Calculated properties

r²SCAN+SOC predicts that the Va_{Si} (q = 0) defect (site 3 of 6) in C1 Ge6 Si6 Sn1 [P1] (28-atom cell) has a DOS near E_F (about ±0.4 eV) of 0.190 states/eV per atom.
HSE gives the Fe_{Al} defect (next to 6 Al, 1 Co, 1 Cu and 3 Rh) in intermetallic RhCoCu2Al6 [P3m1] (1 in 18) a DOS near E_F (about ±0.4 eV) of 0.236 states/eV per atom, a spin polarization ratio near the Fermi energy of -21.16 %, a total magnetic moment per cell of 8.027 μ_B and a maximum spin magnetic moment on a single atom of 3.536 μ_B.
r²SCAN gives intermetallic MoPtNi6 [Fmmm] a DOS near E_F (about ±0.4 eV) of 1.149 states/eV per atom.
rev-vdW-DF2 gives the W_{Sc} defect (5-fold site) in intermetallic Sc8Ru2Al [Cm] (1 in 24) a DOS near E_F (about ±0.4 eV) of 0.866 states/eV per atom.
r²SCAN predicts that the Va_{Au} (q = 0) defect (next to 3 Ca, 1 Ga and 5 Mg) in intermetallic Ca2Mg3Au2Ga [Cm] (48-atom cell) has a DOS near E_F (about ±0.4 eV) of 0.464 states/eV per atom.
MS0 gives the Zr_{Hf} defect (site 3 of 3) in ordered Hf1.5Ti1.5CN2 [P3m1] (1 in 12) a DOS near E_F (about ±0.4 eV) of 0.305 states/eV per atom.
GGA-PBEsol gives Fe substituting for Co (site 5 of 5) in RuIr2Co9 [P-6m2] (2.78% Fe) a DOS near E_F (about ±0.4 eV) of 1.157 states/eV per atom, a spin polarization ratio near the Fermi energy of -14.01 %, a total magnetic moment per cell of 56.95 μ_B and a maximum spin magnetic moment on a single atom of 2.102 μ_B.
r²SCAN gives TaRu3B [Pm-3m] a DOS near E_F (about ±0.4 eV) of 0.282 states/eV per atom.
r²SCAN+rVV10 predicts that a neutral Co vacancy (next to 4 Al and 4 Hf) in HfCo3Al2 [P-3m1] (36-atom cell) (remark: doubtful) has a DOS near E_F (about ±0.4 eV) of 0.387 states/eV per atom, a spin polarization ratio near the Fermi energy of 34.87 %, a total magnetic moment per cell of 4.465 μ_B and a maximum spin magnetic moment on a single atom of 1.087 μ_B.
r²SCAN gives Ge substituting for Si (5-fold site) in La2TiRh4Si3 [C222] (1 in 9) a DOS near E_F (about ±0.4 eV) of 0.653 states/eV per atom.
r²SCAN gives WMoRuIr [Pmmm] a DOS near E_F (about ±0.4 eV) of 0.740 states/eV per atom.
HSE03 predicts that VPt5Ni6 [Immm] has a DOS near E_F (about ±0.4 eV) of 0.834 states/eV per atom.